{"formula": "GeSe(001)/cubic CuI(110) junction", "xc": "r²SCAN+rVV10", "work of separation [J/m²]": 0.255, "shortest distance across [Å]": 2.34, "interface dipole [eV]": -0.0800}